Simulation summary

At the r2SCAN+U level, Ba₂CaFeO₆ [Fm-3m] shows a mean atomic volume of 14 Å^3/atom.

According to r2SCAN+U, Na₃Ag₃MnCl₈ [R-3m] has a maximum spin moment within an atomic sphere of 4.52 μ_B.

According to r2SCAN, Pt₃CuAg₂ [P-3m1] has an elastic constant C11 of 327 GPa, an elastic constant C12 of 139 GPa, an elastic constant C13 of 127 GPa, an elastic constant C33 of 286 GPa, an elastic constant C44 of 40.0 GPa and an elastic constant C14 of 17.4 GPa.

According to r2SCAN, Tb₃Cu₄Si₄ [Immm] has a ρλ product along the least favorable axis of 49.4 ×10⁻¹⁶ Ω m².

At the r2SCAN level, CrFe₆Ge [P4/mmm] shows a ΔE_f of 0.1 eV/atom.

According to r2SCAN, Cr₅Rh₆Al [Immm] has a plasma energy ħω_p of 2.81 eV, a √⟨v_F²⟩ of 2.28 ×10⁵ m/s, an electrical resistivity times electron MFP of 15.8 ×10⁻¹⁶ Ω m², an ω_p,min of 2.47 eV, a largest principal plasma frequency of 3.07 eV and a ρ × λ (best axis) of 13.1 ×10⁻¹⁶ Ω m².

According to r2SCAN, CsWSbO₆ [Ima2] has a d_NN(W–O) of 1.79 Å, a d_NN(Sb–O) of 1.95 Å and a d_NN(Cs–O) of 3.07 Å.

At the r2SCAN level, Ce₂Ni₇ [P6₃/mmc] shows a Ce 5d electron count per atom (filled states) of 2.8, a barycentre of the filled part of the Ce 5d band referenced to the Fermi energy of -2.97 eV, a Ce 4f electron count per atom (filled states) of 1.1, a barycentre of the filled part of the Ce 4f band referenced to the Fermi energy of -1.20 eV, a Ni 3d electron count per atom (filled states) of 8.8 and a barycentre of the filled part of the Ni 3d band referenced to the Fermi energy of -2.12 eV.